Computed values

Crystal, Space group, Method, Result
Y₄CuGa₃, P4/mmm, r²SCAN, spectral extent of optical hyperbolicity 0.00 eV; mean imaginary part of the interband dielectric function from 800 to 2500 nm 24
Ta3P6TeO24, R3, r2SCAN shifted to the HSE06 gap, index of refraction at 589 nm for light polarized perpendicular to the c-axis 1.74; c-axis refractive index at 589 nm 1.47
C6H8ClN3O5, P-1, r2SCAN + spin-orbit coupling, valence-band spin splitting Δv 0.00 meV; linear-in-k valence-band spin-splitting parameter 0.00 eV Å; CB spin splitting 0.00 meV; coefficient α of the linear-in-k spin splitting in the conduction band 0.00 eV Å
Sr₈Pd₅Pt, I4̄, r²SCAN, resistivity–mean free path product along the worst axis 34.3 ×10⁻¹⁶ Ω m²
W₂Co₃Si, P6₃/mmc, r²SCAN, plasma frequency 2.90 eV; root-mean-square Fermi velocity 2.12 ×10⁵ m/s; ρ·λ 14.0 ×10⁻¹⁶ Ω m²; minimum plasma frequency 2.66 eV; largest principal plasma frequency 3.32 eV; ρλ product along the best axis 11.3 ×10⁻¹⁶ Ω m²
C12H10CuN6O3, P-1, r2SCAN+rVV10, "density of states effective mass for electrons 19 mₑ; effective DOS Nc (T = 300 K) 2.1e+21 per cm³; splitting between the lowest CB and the next like-spin CB 0.02 eV; effective hole mass 21 mₑ; m*_DOS,h 14 mₑ; Nv at room temperature 1.3e+21 per cm³"
MnSnVF₆, P3̄1c, HSE06, calculated lowest direct bandgap 3.07 eV; calculated band gap with SOC 2.89 eV
La₂Te₅, Cmcm, r2SCAN+rVV10, plasma frequency 5.36 eV; root-mean-square Fermi velocity 14.2 ×10⁵ m/s; ρ·λ 24.6 ×10⁻¹⁶ Ω m²; minimum plasma frequency 0.15 eV; largest principal plasma frequency 6.60 eV; ρλ product along the best axis 16.3 ×10⁻¹⁶ Ω m²